{"formula": "InGaAlN3", "sg": "P3m1", "case": "+2% uniaxial strain along [0001], other dimensions held", "xc": "r2SCANh", "theoretical band gap [eV]": 1.68}
{"formula": "NbNi", "sg": "No. 63", "xc": "HISS+SOC", "theoretical band gap [eV]": 0.00}
{"formula": "MnZn3Se4", "sg": "P-43m", "xc": "HSE06", "theoretical band gap [eV]": 2.09}
{"formula": "InVSe2", "sg": "No. 187", "case": "sheared by +2.25% between the [0001] and [1-100] axes", "xc": "LDA", "theoretical band gap [eV]": 0.00}
{"formula": "ordered In0.75Ga0.25Se", "sg": "No. 160", "case": "(0001)-plane biaxial strain: +1.5%", "xc": "evGW0@r2SCAN", "theoretical band gap [eV]": 0.97}
{"formula": "H2HgF4", "sg": "No. 12", "case": "at 1.5 gigapascals", "xc": "HSE06+D3", "theoretical band gap [eV]": 4.32}
{"formula": "polar orthorhombic HfO2", "sg": "No. 29", "experiment": "HfO2 (amorphous): band gap 5.7 eV (electron energy loss spectroscopy)", "xc": "HSE06", "theoretical band gap [eV]": 6.01}
{"formula": "ordered In0.25Ga0.75P", "sg": "No. 156", "case": "(10-10)-plane biaxial strain: -3.6%", "xc": "r2SCAN+D3(BJ)", "theoretical band gap [eV]": 0.81}
{"formula": "Cs3KRb2Au3Cl3", "sg": "No. 8", "xc": "CAM-B3LYP", "theoretical band gap [eV]": 5.77}
{"formula": "Ag2CuPSe4", "sg": "I-4", "xc": "SCAN0", "theoretical band gap [eV]": 2.37}
{"formula": "KTlS", "sg": "P3m1", "case": "on the lattice of RbTlS", "xc": "DD-r2SCANH", "theoretical band gap [eV]": 2.69}
{"formula": "InGaAlSb3", "sg": "No. 9", "xc": "HSE06", "theoretical band gap [eV]": 1.00}
{"formula": "Ba2Mg2TeSe3", "sg": "Pm", "xc": "PBEsol+D3(BJ)", "theoretical band gap [eV]": 1.47}
{"formula": "Hg2Zn3S3Se2", "sg": "No. 160", "xc": "HSE06", "theoretical band gap [eV]": 0.97}
{"formula": "Pd8SiGe3", "sg": "I4mm", "xc": "HISS", "theoretical band gap [eV]": 0.00}
{"formula": "Ge6SSeTe4", "sg": "No. 156", "case": "(0001)-plane biaxial strain: -3%", "xc": "LC-ωPBE", "remark": "doubtful: the k-points may have missed a band edge, or a crossing of bands", "theoretical band gap [eV]": 3.21}
{"formula": "XeF2", "sg": "No. 139", "xc": "HSE06+D3", "theoretical band gap [eV]": 4.79}
{"formula": "TiZr5N6", "sg": "No. 123", "xc": "PBEsol", "theoretical band gap [eV]": 0.00}
{"formula": "B5PAsSb3", "sg": "No. 160", "case": "(10-10)-plane biaxial strain: -0.75%", "xc": "B3LYP", "theoretical band gap [eV]": 1.74}
{"formula": "Ta2V4C3", "sg": "No. 156", "xc": "r²SCAN", "theoretical band gap [eV]": 0.00}
{"formula": "Sc2AlF9", "sg": "No. 164", "case": "(0001)-plane biaxial strain: -1.6%", "xc": "DD-r2SCANH", "theoretical band gap [eV]": 13.42}
{"formula": "Sc4InB2S", "sg": "P-6m2", "xc": "PBEsol", "theoretical band gap [eV]": 0.00}
{"formula": "ordered MgS0.6Te0.4", "sg": "No. 119", "xc": "PBEsol", "theoretical band gap [eV]": 1.94}
{"formula": "hexagonal-diamond Ge", "sg": "No. 194", "case": "+3% axial strain in the [1-100] direction", "xc": "r²SCAN", "theoretical band gap [eV]": 0.00}